First-principles data

amorphous indium gallium zinc oxide with an atomic ratio of In:Ga:Zn = 10:1:1, 10 non-hydroxyl O atoms (those within 4 Å of the defect) at interstitial H (charge -1; as a hydroxyl; nearest metals In at 2.7 Å, In at 2.8 Å, Zn at 2.9 Å, In at 3.2 Å and In at 3.3 Å)
functional: r2SCAN
remark: not checked against measurements; a learned potential made the glass; it may ionize in a larger cell; metals trap two of the electrons, and in HSE06 such forms are almost never as stable as charge +1; without the cell's charged background, about 0.2 eV higher per unit of positive charge
average initial-state O 1s BE shift vs. the same atoms in the defect-free cell: -0.08 eV

amorphous gallium-zinc oxide (1:2 Ga:Zn), 21 non-hydroxyl O atoms (those within 4 Å of the defect) at an O vacancy holding two H (charge +2; as one H on metal and a hydroxyl; the missing O was bonded to 1 Ga and 3 Zn; nearest metals Zn at 1.7 Å, Zn at 2.0 Å, Zn at 2.9 Å, Ga at 3.0 Å and Zn at 3.1 Å)
functional: r2SCAN
remark: not checked against measurements; a learned potential made the glass; includes a lasting rearrangement of the glass; without the cell's charged background, about 0.2 eV higher per unit of positive charge
average initial-state O 1s BE shift vs. the same atoms in the defect-free cell: 0.09 eV

amorphous In-Zn oxide (In:Zn = 2:1), 19 O atoms (those within 4 Å of the defect) at an O vacancy with one H 3.7 Å away (charge -1; as H on metal; the missing O was bonded to 1 In and 2 Zn; the metals nearest to the vacant site are Zn at 1.7 Å, In at 1.8 Å, Zn at 1.8 Å, Zn at 3.0 Å and In at 3.4 Å)
functional: r2SCAN
remark: not checked against measurements; a learned potential made the glass; it may ionize in a larger cell; metals trap two of the electrons, and in HSE06 such forms are almost never as stable as charge +1; without the cell's charged background, about 0.2 eV higher per unit of positive charge
average initial-state O 1s BE shift vs. the same atoms in the defect-free cell: -0.01 eV

amorphous indium-zinc oxide (1:3 In:Zn), 12 O atoms (those within 4 Å of the defect) at an O vacancy holding one H (charge +1; as H on metal; the missing O was bonded to 4 Zn; nearest metals Zn at 1.9 Å, Zn at 2.0 Å, Zn at 2.1 Å, Zn at 2.7 Å and Zn at 3.4 Å)
functional: r2SCAN
remark: not checked against measurements; a learned potential made the glass; without the cell's charged background, about 0.2 eV higher per unit of positive charge
average initial-state O 1s BE shift vs. the same atoms in the defect-free cell: 0.21 eV

amorphous indium-zinc oxide (5:1 In:Zn), 14 non-hydroxyl O atoms (those within 4 Å of the defect) at interstitial H (charge -1; as a hydroxyl; nearest metals In at 2.6 Å, In at 2.7 Å, In at 2.7 Å, In at 3.0 Å and In at 3.1 Å)
functional: r2SCAN
remark: not checked against measurements; a learned potential made the glass; it may ionize in a larger cell; metals trap two of the electrons, and in HSE06 such forms are almost never as stable as charge +1; includes a lasting rearrangement of the glass; without the cell's charged background, about 0.2 eV higher per unit of positive charge
average initial-state O 1s BE shift vs. the same atoms in the defect-free cell: -0.02 eV

amorphous In-Ga-Zn oxide (In:Ga:Zn = 1:4:1), 12 O atoms (those within 4 Å of the defect) at interstitial H (charge -1; as H on metal; nearest metals Ga at 1.6 Å, Ga at 2.1 Å, In at 3.1 Å, Ga at 3.3 Å and Ga at 3.4 Å)
functional: r2SCAN
remark: not checked against measurements; a learned potential made the glass; usually not the lowest form at this charge; includes a lasting rearrangement of the glass; without the cell's charged background, about 0.2 eV higher per unit of positive charge
average initial-state O 1s BE shift vs. the same atoms in the defect-free cell: -0.04 eV

amorphous indium gallium zinc oxide with an atomic ratio of In:Ga:Zn = 1:3:6, 11 O atoms (those within 4 Å of the defect) at an O vacancy holding one H (charge -1; as H on metal; the missing O was bonded to 3 In and 1 Zn; nearest metals In at 2.1 Å, Zn at 2.3 Å, In at 2.4 Å, In at 2.4 Å and In at 3.1 Å)
functional: r2SCAN
remark: not checked against measurements; a learned potential made the glass; it may ionize in a larger cell; metals trap two of the electrons, and in HSE06 such forms are almost never as stable as charge +1; without the cell's charged background, about 0.2 eV higher per unit of positive charge
average initial-state O 1s BE shift vs. the same atoms in the defect-free cell: -0.14 eV

amorphous gallium-zinc oxide (5:1 Ga:Zn), 11 O atoms (those within 4 Å of the defect) at an O vacancy (charge +2; the missing O was bonded to 3 Ga; nearest metals Ga at 1.9 Å, Ga at 2.8 Å, Ga at 2.9 Å, Ga at 3.1 Å and Ga at 3.6 Å)
functional: r2SCAN
remark: not checked against measurements; a learned potential made the glass; includes a lasting rearrangement of the glass; without the cell's charged background, about 0.2 eV higher per unit of positive charge
average initial-state O 1s BE shift vs. the same atoms in the defect-free cell: 0.12 eV